[HSE06@PBE] HZO [P2_1/m]: calculated direct band gap = 6.381 eV
[HSE06 hybrid DFT] ZrSn3S8, two-dimensional crystal, under an in-plane biaxial strain of +1.2%: calculated direct band gap = 2.028 eV
[HSE06 hybrid DFT] aluminum phosphide [P6_3mc], in the unit cell of AlAs: calculated direct band gap = 2.910 eV [expt.: unstrained AlP (F-43m): smallest direct gap = 3.6 eV (298 K, at zone centre)]
[LDA (VWN)] BaSrHf2O6 [Fm-3m]: calculated direct band gap = 3.576 eV